* the aqueous cleavage of the Si-Ge bond of Si(GeH3)(OH)2-GeH3 (a cluster model of SiGe) by F⁻, 2 further explicit waters, etchant at 1 mol/L, associative path: PBE0-D3(BJ)/SMD//B3LYP-D4 (remark: this method missed its lab check) Gibbs energy of the product complex relative to the separated reactants (25 °C) -61.5 kJ/mol
* HF$_2$⁻ attack on a HfF$_3$-OHf(OH)$_3$ cluster representing HfO$_2$ with Hf–O bond rupture in aqueous medium, pathway with the entering group first bound to the metal, at 1 M etchant with 3 more explicit waters: ωB97M-V/SMD//B3LYP-D4 (remark: this method missed its lab check; includes the metal's uptake of water; the metal may hold too few waters; forms with a further bridge, which can be much lower, were left out) Gibbs energy of the product complex relative to the separated reactants (25 °C) -194.9 kJ/mol
* Si–O bond cleavage in Si(OH)$_2$F-OSi(OH)$_3$ (a cluster model of SiO$_2$) by HF in aqueous solution, 6 additional explicit H₂O, etchant at 1 mol L⁻¹, associative reaction path: ωB97M-V/C-PCM//B3LYP-D4 (remark: this method missed its lab check) Gibbs energy of the product complex relative to the separated reactants (25 °C) 16.8 kJ/mol
* aqueous etching of the Hf–O linkage of the cluster Hf(OH)$_3$-OTi(OH)$_3$, a model of doped or mixed HfO$_2$, by HCl, 1 M pre-complexed etchant, +3 explicit H2O, new metal-ligand bond forms first: LC-ωPBE-D3(BJ)/SMD//B3LYP-D4 (remark: this method missed its lab check; includes the metal's uptake of water; the metal may hold too few waters; forms with a further bridge, which can be much lower, were left out) Gibbs energy of the product complex relative to the separated reactants (25 °C) -62.9 kJ/mol
* the aqueous cleavage of the Si-Si bond of Si(OH)3-SiH2SiH3 (a cluster model of silicon) by HF, 3 further explicit waters, etchant at 1 mol/L, associative path: PBE0-D3(BJ)/SMD//B3LYP-D4 (remark: this method missed its lab check) Gibbs energy of the product complex relative to the separated reactants (25 °C) -87.9 kJ/mol
* aqueous oxidation of the Si-As bond of SiH2(OH)-AsH2 (a cluster model of arsenic-doped silicon) by H2O2 with F⁻, 3 extra explicit H2O, preassociated etchant at 1 mol/L, multistep oxidation: PBE0-D3(BJ)/SMD//B3LYP-D4 (remark: this method missed its lab check) Gibbs energy of the product complex relative to the separated reactants (25 °C) -356.9 kJ/mol
* the aqueous cleavage of the Si-O bond of Si(CF3)(OH)2-OSiH3 (a cluster model of a low-k film or a silane's monolayer) by water, 3 further explicit waters, in pure water, associative path: ωB97M-V/C-PCM//B3LYP-D4 (remark: this method missed its lab check) Gibbs energy of the product complex relative to the separated reactants (25 °C) 22.7 kJ/mol
* wet-etch step in which HBr in water breaks the Al-P bond of the AlP cluster model AlCl2(H2O)-PH2, reactants plus 3 explicit H2O, preformed etchant complex conc. 1 M, incoming group attaches to the metal first: LC-ωPBE-D3(BJ)/SMD//B3LYP-D4 (remark: this method missed its lab check; includes the metal's uptake of water; the metal may hold too few waters) Gibbs energy of the product complex relative to the separated reactants (25 °C) -77.0 kJ/mol
* NH$_3$-aided breaking of the Si-Si bond by H2O under aqueous conditions in silicon modeled as the cluster SiF$_3$-SiH$_3$, 3 additional explicit H₂O, etchant at 1 mol L⁻¹, associative reaction path: ωB97M-V/SMD//B3LYP-D4 (remark: this method missed its lab check) Gibbs energy of the product complex relative to the separated reactants (25 °C) -149.1 kJ/mol
* HF$_2$⁻ attack on a SnF$_3$-OSn(OH)$_3$ cluster representing SnO$_2$ with Sn–O bond rupture in aqueous medium, pathway with the entering group first bound to the metal, at 1 M etchant with 3 more explicit waters: LC-ωPBE-D3(BJ)/SMD//B3LYP-D4 (remark: this method missed its lab check; includes the metal's uptake of water; the metal may hold too few waters; forms with a further bridge, which can be much lower, were left out) Gibbs energy of the product complex relative to the separated reactants (25 °C) -196.2 kJ/mol
* the aqueous cleavage of the In-N bond of In(OH)2(H2O)-NHIn(OH)2(H2O) (a cluster model of InN) by HF with H3O⁺, 3 further explicit waters, etchant at 1 mol/L, its parts already together, a path on which the metal first binds the new group: r2SCAN-D4/SMD//B3LYP-D4 (remark: this method missed its lab check; includes the metal's uptake of water; the metal may hold too few waters; forms with a further bridge, which can be much lower, were left out) Gibbs energy of the product complex relative to the separated reactants (25 °C) -160.0 kJ/mol
* the aqueous cleavage of the Si-Si bond of Si(NH2)3-SiH3 (a cluster model of silicon-rich nitride) by OH⁻, 3 further explicit waters, etchant at 1 mol/L, associative path: ωB97M-V/SMD//B3LYP-D4 (remark: this method missed its lab check) Gibbs energy of the product complex relative to the separated reactants (25 °C) -101.1 kJ/mol
* Si–O bond cleavage in SiF$_3$-OSiH$_3$ (a cluster model of SiO$_2$) by HF in aqueous solution, 2 additional explicit H₂O, etchant at 1 mol L⁻¹, associative reaction path: LC-ωPBE-D3(BJ)/SMD//B3LYP-D4 (remark: this method missed its lab check) Gibbs energy of the product complex relative to the separated reactants (25 °C) 15.2 kJ/mol
* the aqueous cleavage of the Ti-O bond of TiF3-OSi(OH)3 (a cluster model of a silicate of Ti) by HF with H3O⁺, 3 further explicit waters, etchant at 1 mol/L, its parts already together, a path on which the metal first binds the new group: PBE0-D3(BJ)/SMD//B3LYP-D4 (remark: this method missed its lab check; includes the metal's uptake of water; the metal may hold too few waters; forms with a further bridge, which can be much lower, were left out) Gibbs energy of the product complex relative to the separated reactants (25 °C) -21.8 kJ/mol
* wet-etch reaction in which aqueous HF$_2$⁻ breaks the Si-Si bond of silicon modeled as a Si(OH)$_3$-SiH(SiH$_3$)$_2$ cluster, 3 additional explicit H₂O, etchant at 1 mol L⁻¹, associative reaction path: r2SCAN-D4/SMD//B3LYP-D4 (remark: this method missed its lab check) Gibbs energy of the product complex relative to the separated reactants (25 °C) -101.9 kJ/mol
* H$_3$PO$_4$-induced In–O bond scission in In(OH)$_2$(H$_2$O)-OSi(OH)$_3$ (a cluster representing indium silicate) in water, pathway with the entering group first bound to the metal, at 1 M etchant with 3 more explicit waters: ωB97M-V/C-PCM//B3LYP-D4 (remark: this method missed its lab check; includes the metal's uptake of water; the metal may hold too few waters; forms with a further bridge, which can be much lower, were left out) Gibbs energy of the product complex relative to the separated reactants (25 °C) -71.6 kJ/mol